Within SevenNet-0 (machine-learned potential), Sn substituting for Mg (next to 1 Mg, 3 Ru and 12 Zn) in Mg3RuZn8 (P3m1) (1 in 9) is found to have an energy of substitution of 0.77 eV.

monoclinic Cd$_2$Te$_3$Zn(100) surface (No. 5) (13.5-Å-thick slab) was studied in HSE, where its average nearest-neighbor distance equals 2.698 angstrom, its vertical distance between the film's topmost and bottommost nuclei equals 11.86 angstrom and its min. internuclear distance equals 2.609 angstrom.

Within BLYP, tetragonal InS$_4$Sc$_8$(101) surface (No. 87) (10.3-Å-thick slab) is found to have a D(E) averaged from about 0.2 eV below to about 0.2 eV above E$_F$ of 0.922 states/eV per atom.

Within r²SCAN, a gold dopant on a copper site in hexagonal Co$_5$Cu$_2$Ru (No. 187) (12.5% Au doping) is found to have a unit cell dimension a of 2.538 angstrom, a length of lattice vector c of 16.67 angstrom, a mean distance between the dopant and its 12 nearest neighbours of 2.625 angstrom and a volume change per atom of 1.727 %.

Within GGA-PBEsol, monoclinic NiSi$_2$V$_2$ (No. 12) is found to have a B$_0$ of 200 GPa.

Within r²SCAN, a neutral indium-site vacancy (site 5 of 8) in monoclinic AsIn$_8$N$_7$ (No. 6) (32 atoms per supercell) (remark: doubtful: the cell, or its vacuum, may be too small for this result) is found to have an average nearest-neighbor outward relaxation at the defect site of 0.734 angstrom and a largest host-atom relaxation distance of 1.092 angstrom.

As substituting for Bi in BaBi2Al2O7 (R32) (1 in 8) was studied in HISS, where its computed largest spacing between adjacent energy levels near the Fermi level equals 4.972 eV and its computed gap between the highest occupied and lowest unoccupied levels equals 4.972 eV.

orthorhombic GePtZr (No. 62) was studied in r²SCAN, where its ΔE$_f$ equals -1.07 eV atom⁻¹.

Within r²SCAN, the (11-20) surface of Ba2SnTe3 (P-3m1) (9.5 Å film) is found to have an E$_{surf}$ of 0.38 J/m2.

tetragonal HfIn$_4$Zr$_5$(110) surface (No. 123) (4.4-Å-thick slab) was studied in GGA-PBEsol, where its work function equals 3.95 eV.

Within r2SCAN+rVV10, a nanosheet of rhombohedral SSb$_2$Te$_2$ (No. 166) (2L) is found to have a m$_h$* (harmonic average over directions) of 0.425 m_e.

tetragonal B$_2$FeW$_2$ (No. 127) was studied in PBEsol+DMFT, where its computed band gap equals 0.00 eV.

Within HISS, tetragonal In$_3$PtY$_4$ (No. 123) is found to have a D(E) averaged from about 0.4 eV below to about 0.4 eV above E$_F$ of 0.459 states/eV per atom.

trigonal As$_4$Cu$_2$Sr$_3$Zn$_2$ (No. 164) was studied in HSE, where its D(E) averaged from about 0.4 eV below to about 0.4 eV above E$_F$ equals 0.010 states/eV per atom.

Within HSE, the (11-20) surface of InAl3P2Sb2 (R3m) (8.4 Å film) is found to have an average nearest-neighbor distance of 2.478 angstrom, a vertical distance between the film's topmost and bottommost nuclei of 7.248 angstrom and a min. internuclear distance of 2.311 angstrom.

The (001) surface of TaGe (P213) (10.2 Å film) was studied in HSE (remark: doubtful: it includes the strain energy of another functional's geometry), where its E$_{surf}$ equals 2.10 J/m2.

Within TASK, a lead dopant on a sodium site in tetragonal HgNa$_2$Se$_2$ (No. 139) (site fraction 1/10) is found to have a net magnetic moment of the simulation cell (spin only) of 0.990 μB and a maximum local spin moment of 0.217 μB.

Within GGA-PBEsol, the (11-20) surface of Pb2SnSTe2 (P3m1) (8.8 Å film) is found to have a VBM depth below vacuum of 4.62 eV.

Within r²SCAN, BaSr (P-3m1) is found to have a ΔE$_f$ of 0.03 eV atom⁻¹.

A sheet of BiSeBr (P3m1) (4 layers) was studied in HLE17, where its CBM effective mass equals 0.33 m_e.

hexagonal Al$_3$AuIr$_2$Zr$_3$(10-10) surface (No. 189) (12.6-Å-thick slab) was studied in GGA-PBEsol, where its D(E) averaged from about 0.2 eV below to about 0.2 eV above E$_F$ equals 0.579 states/eV per atom.

tetragonal AuBaSc(100) surface (No. 129) (7.2-Å-thick slab) was studied in GGA-PBEsol, where its E$_{surf}$ equals 0.83 J/m2.

A selenium dopant on a bromine site (next to 5 Cs and 1 Rb) in orthorhombic Br$_4$Cs$_3$Rb (No. 65) (site fraction 1/16) was studied in HSE (remark: doubtful: two programs disagree under PBEsol), where its maximum local spin moment equals 0.861 μB.

Within HSEsol+SOC, triclinic Al$_{11}$PbRu$_2$ (No. 1) (pair in the middle configuration) (remark: doubtful: the average over energy may be far from the value at the Fermi level itself, and can even change the other way) is found to have a D(E) averaged from about 0.4 eV below to about 0.4 eV above E$_F$ of 0.231 states/eV per atom.